{"compound": "Mn4GaAl5", "space_group": "C2/m", "system": "(100) surface, 5.9 Å film", "method": "PBEsol", "calculated Eg [eV]": 0.0}
{"compound": "cubic ZrRh2Cu", "space_group": "Fm-3m", "method": "BLYP", "mean density of states in a window of roughly ±0.4 eV centred on EF [states/eV per atom]": 0.681}
{"compound": "monoclinic CoAuCu4Sn6", "space_group": "C2/m", "system": "(100) surface, 12.5 Å slab", "method": "r²SCAN", "vacuum work function [eV]": 4.5}
{"compound": "orthorhombic VMoSi4", "space_group": "Cmme", "method": "BEEF-vdW", "calculated Eg [eV]": 0.0}
{"compound": "tetragonal Y3AgZn2", "space_group": "P4/mmm", "method": "r2SCAN+D3(BJ)", "V/N [Å^3/atom]": 23}
{"compound": "triclinic HgTeCl", "space_group": "P-1", "system": "2D sheet, 1 monolayer", "method": "mBEEF", "hole conductivity effective mass (directional harmonic mean) [m₀]": 0.241}
{"compound": "hexagonal Ti4InGeN2", "space_group": "P-6m2", "system": "O-for-N substitution, substitution level 1/8", "method": "LDA", "mean density of states in a window of roughly ±0.4 eV centred on EF [states/eV per atom]": 0.580}
{"compound": "rhombohedral Ba4N2HI", "space_group": "R-3m", "system": "S-for-I substitution, substitution level 1/4", "method": "PBEsol", "cell spin magnetic moment [μB]": 0.932, "maximum site-projected spin moment [μB]": 0.159}